PBEsol predicts that titanium molybdenum carbide (TiMoC) [I-4m2] (using the VMoC cell parameters) has a mean nearest-neighbour (NN) spacing of 1.996 Å and an average of the 3 shortest interatomic distances from the Ti site of 2.064 Å.